At the r²SCAN+rVV10//rev-vdW-DF2 level, acac/Ir(100) (1.86 nm² cell, acac: acetylacetonate) (remark: not checked against measurements) shows a ΔE_f per adsorbate at θ = 4.3 nm⁻² (ref. CH4(g), H2O(g), H2(g)) of 5.16 eV.

According to optB88-vdW//rev-vdW-DF2, an adlayer of atomic P on Al/Cu-terminated η2-CuAl(001) (axes b < c < a) (1.23 nm² cell) (remark: not checked against measurements) has an average formation energy per adsorbate at a coverage of 0.8 nm⁻², relative to gas-phase PH3 and H2 of -1.37 eV, an average formation energy per adsorbate at a coverage of 2.4 nm⁻², relative to gas-phase PH3 and H2 of -1.25 eV, an average formation energy per adsorbate at a coverage of 4.1 nm⁻², relative to gas-phase PH3 and H2 of -1.15 eV and an average formation energy per adsorbate at a coverage of 4.9 nm⁻², relative to gas-phase PH3 and H2 of -1.13 eV.

According to r²SCAN+rVV10//rev-vdW-DF2, fluorine adatom layer on the aluminum-terminated Ni2Al3(10-11) surface (1.21 nm² cell) (remark: not checked against measurements; the surface itself rearranges; may be far too high, as forms that rebuild the surface were set aside) has a mean energy of formation per adsorbate from F2(g) at 19.0 per nm² of -4.66 eV and a mean energy of formation per adsorbate from F2(g) at 19.9 per nm² of -4.61 eV.

According to r²SCAN+rVV10//rev-vdW-DF2, NH(ads) on Rh(100) (1.16 nm² cell) (remark: lies above a mixture of thinner and denser layers in rev-vdW-DF2) has an average formation energy per adsorbate at a coverage of 8.6 nm⁻², relative to gas-phase NH3 and H2 of 0.00 eV.